Calculated properties

Task: estimate the HSE06+D3(BJ) result for a two-dimensional (2D) nanosheet of Hf1 S6 Sn1 Ti1 (space group R3, no. 146) (2-layer-thick film) (remark: doubtful: the cells may differ in a second way, such as a distortion that only some of them made, so their differences needn't come from the stated change).
Answer: calculated lowest direct bandgap 1.803 eV

Q: What does HSE06 give for a neutral Po vacancy in La4PoTe3 (space group Pm-3m) (32-atom cell)?
A: The density of states within about 0.4 eV of the Fermi energy is 0.598 states/eV per atom.